Relaxed structures from a DFT study of the reaction RuCl2(CO)3* → RuCl(CO)3* + Cl* on Ru/Si-terminated CsCl-type RuSi(110) precovered with 3.1 N(CH3)2 per nm²

They can include metastable forms and reference structures, such as a clean host or a free molecule. Learned potentials proposed many of the starting structures, and made any amorphous part.

A slab (C6H18N3Ru32Si32), relaxed in rev-vdW-DF2 with the first 32 atoms held:
91
Lattice="10.1525 0 0 -3.3842 9.5719 0 0 0 25" pbc="T T F"
Ru 0.846 1.196 6
Si 3.384 1.196 6
Ru 5.922 1.196 6
Si 8.46 1.196 6
Si 0 3.59 6
Ru 2.538 3.59 6
Si 5.076 3.59 6
Ru 7.614 3.59 6
Ru -0.846 5.982 6
Si 1.692 5.982 6
Ru 4.23 5.982 6
Si 6.768 5.982 6
Si -1.692 8.375 6
Ru 0.846 8.375 6
Si 3.384 8.375 6
Ru 5.922 8.375 6
Si 0 0 8.072
Ru 2.538 0 8.072
Si 5.076 0 8.072
Ru 7.614 0 8.072
Ru -0.846 2.393 8.072
Si 1.692 2.393 8.072
Ru 4.23 2.393 8.072
Si 6.768 2.393 8.072
Si -1.692 4.786 8.072
Ru 0.846 4.786 8.072
Si 3.384 4.786 8.072
Ru 5.922 4.786 8.072
Ru -2.538 7.179 8.072
Si 0 7.179 8.072
Ru 2.538 7.179 8.072
Si 5.076 7.179 8.072
Ru 0.818 1.188 10.044
Ru 5.911 1.159 10.043
Ru 2.566 3.598 10.044
Ru 7.625 3.627 10.043
Ru 4.215 5.967 10.047
Ru 5.937 8.391 10.046
Ru -0.831 5.984 10.093
Ru 0.831 8.374 10.093
Si 3.354 1.222 10.194
Si 8.433 1.213 10.195
Si 0.029 3.564 10.195
Si 5.104 3.573 10.195
Si 1.693 5.98 10.177
Si 6.734 6.007 10.203
Si -1.694 8.378 10.177
Si 3.418 8.35 10.203
Ru 2.486 0.06 12.124
Ru 4.299 2.364 12.139
Ru 9.237 2.421 12.14
Ru 0.898 4.725 12.124
Ru 5.876 4.827 12.148
Ru -2.515 7.171 12.132
Ru 2.514 7.186 12.132
Ru 4.275 9.531 12.147
Si 0.005 0.006 12.221
Si 5.108 0.022 12.203
Si 3.377 4.78 12.222
Si 8.428 4.763 12.203
Si 0 7.178 12.25
Si 6.767 2.392 12.849
Si 1.691 2.392 12.873
Si 5.076 7.179 12.884
N 1.69 2.389 14.64
N 6.763 2.394 14.617
N 5.079 7.183 14.644
H 4.681 2.145 14.748
H 2.11 0.331 14.782
H 8.846 2.641 14.755
H 1.274 4.447 14.79
H 5.749 5.196 14.775
H 4.409 9.17 14.768
C 1.908 1.197 15.435
C 5.562 2.223 15.408
C 7.961 2.567 15.412
C 1.468 3.577 15.44
C 5.465 6.034 15.437
C 4.685 8.332 15.432
H 5.618 1.305 16.027
H 7.905 3.487 16.026
H 1.019 0.962 16.055
H 2.771 1.321 16.118
H 8.117 1.71 16.098
H 5.402 3.082 16.09
H 0.598 3.452 16.114
H 2.351 3.805 16.069
H 4.632 5.699 16.086
H 6.334 6.264 16.084
H 3.809 8.104 16.071
H 5.512 8.666 16.09
